First-principles data

## amorphous SiO2 with 4.1 Si-CH3 per nm², Al atom (bonded to 3 C, and to O of the surface) of intact adsorbed AlEt3, coverage 0.69 per nm²
r2SCAN on r2SCAN+rVV10 geometries results
remark: one small patch, and a learned potential made the glass; at best metastable, as a reacted form is lower
atoms-in-molecules (AIM) charge on Al in the ground state: 2.29 e
QTAIM charge of Al in the presence of the core hole, including the hole's charge: 2.32 e
Bader electrons gained by the adsorbate upon core-hole creation (overestimates the charge transfer): 0.12

## dissociative electron attachment to gas-phase MoOClBr yielding O⁻ and MoClBr
PBE0-D3(BJ)//ωB97X-D3(BJ) results
remark: not checked against measurements
thermodynamic threshold (T = 0 K): 5.06 eV

## BN (F-43m, cubic), Zn on the B site, in the q = -1 charge state
r2SCAN + T-matrix results
remark: not checked against measurements; the defect's scattering is probably a little low; a weak resonance can come from the cell's size
frequency of resonant phonon scattering: 6.8 THz

## the reaction Al(CH3)ClF* → Al(CH3)F* + Cl* on Al-terminated Al3Ta(110)
r2SCAN+rVV10//rev-vdW-DF2 results
remark: the same calculation in rev-vdW-DF2 missed its lab check
activation barrier relative to the adsorbed reactant: 0.60 eV
saddle-point energy with respect to the gaseous reactant: -1.66 eV

## the reaction Ru(C6H6)(chd)* + O* → Ru(cyclo[CCHCHCHCHCH])(chd)* + OH* on Ru(0001) precovered with 5.0 O per nm², 1.59 nm² cell, chd: 1,3-cyclohexadiene
harmonic transition-state theory on rev-vdW-DF2 results
remark: this method missed its lab check on clean surfaces' barriers; the barrier may be too high, as the path starts above the reactants' lowest state; a lower path, on which other bonds change too, may exist; may be too fast, as any rise to the separated fragments isn't counted
log10 of the site-normalized forward rate constant in s⁻¹ at unit coverages, 200 °C: -3.7
log10 of the site-normalized forward rate constant in s⁻¹ at unit coverages, 300 °C: -0.8
log10 of the site-normalized forward rate constant in s⁻¹ at unit coverages, 400 °C: 1.3

## amorphous InGaZnO4, O atom (bonded to 1 In, 1 Ga and 1 Zn at 1.82 to 2.11 Å), pristine structure from quench run 7
r2SCAN meta-GGA results
remark: such values missed their lab check; a learned potential made the glass
electric quadrupole coupling constant C_Q of the O-17 nucleus: 3.44 MHz
η (EFG): 0.70

## reactant complex of the gas-phase reaction HfCp2Cl2 + B(OH)(OSiH3)2 → Hf(OB(OSiH3)2)CpCl2 + CpH, singlet; second reactant: a molecular model of boron's hydroxyl; surface modeled: silica
ωB97X-D3(BJ) results
entropy with respect to the infinitely separated reactants (298 K, 1 bar): -180.6 J/(mol K)
overall charge on the first reactant's atoms by Hirshfeld (stockholder) partitioning: 0.07 e

## regular C–C bond in the near-interface region of SiO2-covered 4H-SiC polar surfaces (structural model 4), 1.1 Å into the 4H-SiC from interface 1, the Si face, (0001), of 4H-SiC against SiO2, total charge 0, reaction: C-C + HCl → C-Cl + H-C
HSE06 hybrid DFT results
remark: one path at one site in one model; not checked against measurements
energy difference between final and initial states, E_f − Ei: 4.23 eV

## the gas-phase ion-pair formation e⁻ + CoMe(CO)3 → CoMe(CO)2⁻ + CO⁺ + e⁻
PBE0-D3(BJ)//ωB97X-D3(BJ) results
remark: not checked against measurements; the double hybrid and the other functionals disagree; a ground state's spin is unsure
thermodynamic threshold (T = 0 K): 13.75 eV

## interstitial O in amorphous In-Ga-Zn oxide (In:Ga:Zn = 2:1:1), at a site where it rests at charge 0 as a peroxide ion, with O bonded to Ga at 2.05 Å, In at 2.49 Å, In at 2.60 Å, and O bonded to In at 2.15 Å, In at 2.21 Å
HSE06 hybrid DFT results
remark: a learned potential made the glass; not checked against measurements, and a related check on crystals missed; the RPA puts such levels lower in energy; one site in one model; includes a lasting rearrangement of the glass
transition level (0/2-) below Ec: 0.74 eV

## In-Ga-Zn oxide (amorphous, 4:1:1 metal atomic ratio), O atom (bonded to 2 In and 1 Ga at 1.83 to 2.18 Å), pristine structure from quench run 3
r2SCAN with semicore states results
remark: such values missed their lab check; a learned potential made the glass
electric quadrupole coupling constant C_Q of the O-17 nucleus: 4.64 MHz

## bare (100) face of TiN, O atom (bonded to C; one of 2 alike) of intact adsorbed CoCp(CO)2, surface coverage 0.86 nm⁻²
r2SCAN ΔSCF on r2SCAN+rVV10 geometries results
remark: not checked against measurements; partly dissociated, with a bond stretched by over 18%
core-level O 1s binding-energy shift (relative to O bonded to C in gaseous CoCp(CO)2, after adding the adsorbate-free surface's work function): -4.06 eV
initial-state part of the O 1s shift (relative to O bonded to C in gaseous CoCp(CO)2, after adding the adsorbate-free surface's work function): -1.45 eV
final-state (screening) part of the O 1s shift (relative to O bonded to C in gaseous CoCp(CO)2, after adding the adsorbate-free surface's work function): -2.61 eV

## gas-phase dissociative electron attachment e⁻ + Ru(dmbd)(CO)3 → Ru(dmbd)(CO)2⁻ + CO, dmbd: 2,3-dimethylbutadiene
r2SCAN-D4//ωB97X-D3(BJ) results
remark: not checked against measurements
thermodynamic threshold (T = 0 K): 0.54 eV

## amorphous Si3N4 with 4.3 NH2 and 4.3 NH per nm², O atom (in C2F3O2; bonded to C) of reacted CF3COOH (split into C2F3O2 (on Si) and H (on N)), coverage 0.86 per nm²
r2SCAN on r2SCAN+rVV10 geometries results
remark: one small patch, and a learned potential made the glass; the surface is metastable, as it has a lower form; other products may be lower
atoms-in-molecules (AIM) charge on O in the ground state: -1.17 e

## polar orthorhombic (Pca21) ZrO2 with Sc on 12.5% of the cation sites and Nb on 12.5% of the cation sites, stress-free, one quasi-random Zr24Sc4Nb4O64 cell
r2SCAN+rVV10 results
density: 5.855 g/cc
effective frequency of the polar phonons: 303 cm⁻¹

## amorphous oxide of In and Zn in the atomic ratio 1:1, 13 O atoms (those within 4 Å of the defect) at interstitial H (charge -1; as H on metal; nearest metals Zn at 1.7 Å, Zn at 1.8 Å, In at 2.8 Å, Zn at 2.9 Å and Zn at 3.1 Å)
r2SCAN meta-GGA results
remark: not checked against measurements; a learned potential made the glass; usually not the lowest form at this charge; without the cell's charged background, about 0.2 eV higher per unit of positive charge
average defect-induced change in the initial-state O 1s binding energy of the same atoms: -0.14 eV

## β-gallium sesquioxide, carbon dopant on an oxygen site (CO), O site type: 3 × Ga at mean 1.87 Å, spin polarization 0 μB at q = 0 and 1 μB at q = -1
DD-r2SCAN results
remark: such values missed their lab check
E_abs for electron photoemission to the conduction band from q = -1 (vertical): 2.99 eV

## bare (110) face of RuAl, C atom (in C2H6FSi; bonded to 3 H and Si; one of 2 alike) of reacted SiMe3F (split into C2H6FSi (on Ru) and CH3 (on Ru)), surface coverage 1.00 nm⁻²
RPBE ΔSCF on r2SCAN+rVV10 geometries results
remark: not checked against measurements; other products may be lower
core-level C 1s binding-energy shift (relative to C bonded to 3 H and Si in gaseous SiMe3F, after adding the adsorbate-free surface's work function): -1.79 eV

## clean Si(100)-p(2×2) with buckled dimers, surface Si atom (bonded to 3 Si, and to N of the adsorbate; 0.2 Å below the adsorbate-free surface's top heavy atom) beside intact adsorbed SiMe3(NMe2), surface coverage 0.85 nm⁻²
r2SCAN+rVV10 results
smallest bond length d(Si–Si): 2.39 Å
maximum bond distance r_max(Si–Si): 2.44 Å
Si–N(ads) bond length: 1.98 Å

## SiH4 adsorbed on a free monolayer of WSe2, coverage 0.66 per nm², intact
rev-vdW-DF2//r2SCAN+rVV10 results
remark: not checked against measurements
adsorption energy (negative if bound): -0.18 eV

## the gas-phase reaction AlMe2Cl + HF → AlMe2F + HCl
ωB97M(2)//PBE0-D3(BJ) results
remark: not checked against measurements; the saddle lies below the separated products; the reactants first form a complex; the barrier from the reactants' complex may be much higher
ΔH^‡ at 298 K for one step, referenced to isolated reactants: -34.0 kJ mol⁻¹

## initially clean amorphous Al2O3 after adsorption of 14.4 HF/nm², 1.11 nm² surface cell
r2SCAN+rVV10 results
remark: a rebuilt layer, which a real surface needn't reach; from a provisional projection; one patch of a glass that a learned potential made; the slab may be too thin
avg. ICOHP (O–Al back bonds, intact), before modification, surface O binding 1 added H: -6.37 eV
mean ICOHP of the intact O–Al back bonds after modification, for surface O bonded to 1 added H: -5.31 eV

## CHCC* on Mo(111)
rev-vdW-DF2 results
remark: this method missed its lab check
formation energy relative to CH4(g) and H2(g): 2.62 eV

## surface-fluorinated monoclinic ZrO2(-111) (F coverage: 18.0 atoms/nm²), ligand transfer F* + Si(CH3)4 → CH3* + SiF(CH3)3, which hands CH3 to a top Zr atom (originally bonded to 5 F and 3 O), 1.33 nm² surface cell
ωB97M-V//r2SCAN+rVV10 results
remark: not checked against measurements; the starting site has a lower form; the surface is metastable, as it has a lower form
adsorption energy of the unreacted molecule (negative = exothermic): -0.43 eV
ΔE_rxn (separated reactants → separated products, lowest-energy surface configuration found): 0.65 eV

## 4H-SiC (P63mc), N on C's site next to P on C's site, 4H polytype, charge +1, spin 1/2, on the hexagonal site of C and the hexagonal site of C, about C1 symmetry, nucleus: P with 4 Si at 2.15 to 2.20 Å, part of the defect, 2.2 Å from the atom with the most spin
PBEsol on HSE06 geometries results
remark: sensitive to the k-mesh
spin density integrated over the atom's Voronoi cell: 0.017 electrons

## monolayer SnTe (SnS type), ε_armchair = -2%, zigzag axis fixed, relaxed from a polar configuration
DFT-LDA results
remark: not checked against measurements; it has no polar well
valence-band maximum (VBM) vs. vacuum above the slab: -3.884 eV
conduction band edge with respect to the vacuum level above the slab: -3.609 eV

## clean W(110), reaction HfI4 → HfI3* + I* at a full inhibitor layer of acetylacetone (enol) (bound by Hacac → C5H7O2* + ½ H2; 2.7 per nm²), 1.48 nm² supercell
optB88-vdW//r2SCAN+rVV10 results
remark: not checked against measurements
ΔEr for forming the adsorbed products from the non-interacting reactants: 0.56 eV

## dissociative (e,2e) reaction of gas-phase HCS leading to neutral CS and the H⁺ ion
B2GP-PLYP-D3(BJ)//ωB97X-D3(BJ) results
remark: not checked against measurements
thermodynamic threshold (T = 0 K): 15.75 eV

## zinc monoxide, nitrogen dopant on an oxygen site (NO), μ_tot(q = +3) = 2 μB, μ_tot(q = +2) = 1 μB
HSE06 + one-dimensional multiphonon theory results
remark: one charge is never the lowest (negative U); the repulsion is overstated; such values missed their lab check badly, and real capture can be far faster
σp(T = 300 K) for direct multiphonon capture of a hole at a defect of charge +2: 2.3e-21 cm²
σp(T = 150 K) for direct multiphonon capture of a hole at a defect of charge +2: 3.2e-23 cm²
σp(T = 450 K) for direct multiphonon capture of a hole at a defect of charge +2: 1.7e-20 cm²
hole capture coefficient Cp at room temperature by direct multiphonon capture, initial charge state +2: 2.1e-14 cm³/s
thermal activation energy of σp near 300 K, hole capture by the defect in charge state +2: 0.14 eV

## aluminium nitride, calcium dopant on an aluminum site (CaAl)
HSE06 hybrid DFT results
remark: a lower state may be missing; a further charge may be stable; not checked against measurements
highest thermodynamically stable charge state: 1 e
minimum stable charge q_min: -1 e

## LaCuAl3 (#107), r2SCAN lattice parameters and atomic positions
LAK results
ρ₀λ product along a (constant mean free path approximation): 18.9 ×10⁻¹⁶ Ω m²
ρ₀λ product along c (constant mean free path approximation): 23.7 ×10⁻¹⁶ Ω m²
product of bulk resistivity and electron mean free path ρ0λ (constant λ, conductivity averaged over directions): 20.2 ×10⁻¹⁶ Ω m²

## gas-phase dissociative ionization e⁻ + HfMe3 → HfMe2 + CH3⁺ + 2 e⁻
r2SCAN-D4//ωB97X-D3(BJ) results
remark: not checked against measurements; the spin-orbit correction may lower a closed shell slightly too much
thermodynamic threshold (T = 0 K): 13.26 eV